Calculated properties

At the r2SCAN+U level, SrTiF₅ (strontium titanium fluoride) (No. 14) shows a net magnetic moment of 0.00 μB per atom.

According to r2SCAN, La₂Cu₄AlSn₃ intermetallic (No. 115) has an electrons per atom (filled shells, La 5d) of 2.3, a band centre from the Fermi level (filled shells, La 5d) of -2.20 eV, an electrons per atom (filled shells, La 4f) of 0.2, a band centre from the Fermi level (filled shells, La 4f) of -1.66 eV, an electrons per atom (filled shells, Cu 3d) of 9.7 and a band centre from the Fermi level (filled shells, Cu 3d) of -3.32 eV.

At the r2SCAN+rVV10 level, Rb₂InBr₃ (rubidium indium bromide) (No. 15) shows an electrons per atom (filled shells, Rb 4p) of 6.0, a band centre from the valence band top (filled shells, Rb 4p) of -10.31 eV, an electrons per atom (filled shells, In 5s) of 1.9, a band centre from the valence band top (filled shells, In 5s) of -2.47 eV, an electrons per atom (filled shells, In 5p) of 0.9 and an electrons per atom (filled shells, Br 4p) of 5.6.

According to r2SCAN, Pu₂Pt₂In intermetallic (No. 127) has a formation energy of -0.97 eV per atom.

According to r2SCAN, In4Sn3O12 (P1) has an electron density of states mass of 0.20 m_e, an effective density of conduction states at 300 K of 2.2e+18 per cm³, a distance to the next conduction band of 4.06 eV, a hole mass of 7.9 m_e, a hole density of states mass of 9.9 m_e and an effective density of valence states at 300 K of 7.8e+20 per cm³.

According to r2SCAN, Cr₃NiRh₆ intermetallic (No. 11) has an electrons per atom (filled shells, Cr 3d) of 4.9, a band centre from the Fermi level (filled shells, Cr 3d) of -2.20 eV, an electrons per atom (filled shells, Ni 3d) of 8.8, a band centre from the Fermi level (filled shells, Ni 3d) of -1.83 eV, an electrons per atom (filled shells, Rh 4d) of 8.2 and a band centre from the Fermi level (filled shells, Rh 4d) of -3.14 eV.

At the r2SCAN level, Pb₂CdUO₈ (lead cadmium uranium oxide) (No. 65) shows a distance to the next valence band of 0.11 eV.

At the r2SCAN level, ZnInGa₂ intermetallic (No. 11) (remark: elastically unstable) shows a density of 6.82 g/cm³.

According to r2SCAN, RhPd3Zn4 (Pmmm) has an electrons per atom (filled shells, Rh 4d) of 8.8, a band centre from the Fermi level (filled shells, Rh 4d) of -2.27 eV, an electrons per atom (filled shells, Pd 4d) of 9.6, a band centre from the Fermi level (filled shells, Pd 4d) of -3.42 eV, an electrons per atom (filled shells, Zn 3d) of 10 and a band centre from the Fermi level (filled shells, Zn 3d) of -7.40 eV.

At the r2SCAN+rVV10 level, C₆H₁₀Br₂Cl₂CuN₈ (No. 14) shows a mean electron effective mass of 5.80 electron masses.

According to r2SCAN, Sc₂CuZn intermetallic (No. 123) has a theoretical band gap of 0.00 eV.

At the r2SCAN level, LaRh₃Sn₂ intermetallic (No. 183) shows an elastic constant (C11) of 211 GPa, an elastic constant (C12) of 77.5 GPa, an elastic constant (C13) of 89.1 GPa, an elastic constant (C33) of 226 GPa and an elastic constant (C44) of 58.7 GPa.

At the r2SCAN level, Ta2WFe (Fm-3m) shows a net magnetic moment of 0.00 μB per atom.

At the r2SCAN shifted to the HSE06 gap+SOC level, KPbBiSe₃ (potassium lead bismuth selenide) (No. 11) shows a refractive index at long wavelengths of 3.52, an electronic permittivity of 12.4, a refractive index at 589 nm of 4.29, a birefringence at long wavelengths of 0.297, a birefringence at 589 nm of 0.474 and an onset of direct absorption at 1 per μm of 1.15 eV.

According to r2SCAN+rVV10, Cs₂PaOCl₅ (No. 107) has a gap slope with pressure of -22.6 meV/GPa, a theoretical gap slope with log volume of 0.31 eV, a theoretical least direct gap slope with log volume of 0.28 eV and a hydrostatic bulk modulus of 13.9 GPa.

According to HSE06, Cs₂ScV₃F₁₂ (cesium scandium vanadium fluoride) (No. 166) has a theoretical gap of one spin of 9.12 eV.

According to r2SCAN, KTlGeF6 (P312) has a mean Bader charge (K) of 0.91 e, a mean Bader charge (Tl) of 0.93 e, a mean Bader charge (Ge) of 2.79 e and a mean Bader charge (F) of -0.77 e.

According to r2SCAN+rVV10, defect chalcopyrite HgGa2Te4 (I-4) has an electron density of states mass of 0.25 m_e, an effective density of conduction states at 300 K of 3.1e+18 per cm³, a distance to the next conduction band of 0.42 eV, a hole mass of 0.46 m_e, a hole density of states mass of 0.96 m_e and an effective density of valence states at 300 K of 2.3e+19 per cm³.

According to r2SCAN shifted to the HSE06 gap, BaLaCuRuO6 (P1) has a theoretical onset above band gap of 0.06 eV, an onset of direct absorption at 10 per μm of 2.73 eV, a direct absorption at 589 nm of 0.00 per μm and an efficiency of an ideal solar cell 0.5 μm thick by direct absorption of 11.1 %.

At the r2SCAN level, Y₃Pt₂Si₂ (yttrium platinum silicide) (No. 63) shows an interband ε2 (3 eV) of 8.0 and an interband ε2 (5 eV) of 9.6.

At the r2SCAN level, Zr₃AgN (zirconium silver nitride) (No. 63) shows a width of hyperbolic range of 0.00 eV and a mean interband ε2 from 800 to 2500 nm of 29.

At the r2SCAN+SOC level, Ti₃Rh₂Au intermetallic (No. 123) shows an orbital moments (spins along c, Rh) of 0.000 μB, an orbital moments (spins along c, Au) of 0.008 μB, an orbital moments (spins along a, Rh) of 0.002 μB and an orbital moments (spins along a, Au) of -0.003 μB.

According to r2SCAN, Ta₂Cr₃Ge (tantalum chromium germanide) (No. 166) has a quadrupole coupling size (Cr) of 23.0 MHz, a highest NQR line (Cr) of 12.2 MHz, a field gradient Vzz (Ge) of -9.23 ×10²¹ V/m², a field gradient's asymmetry (Ge) of 0.00, a quadrupole coupling size (Ge) of 43.8 MHz and a highest NQR line (Ge) of 7.29 MHz.

At the r2SCAN+U level, Rb₆CuSi₂O₈ (No. 2) shows a largest spin moment within a sphere of 0.62 μB.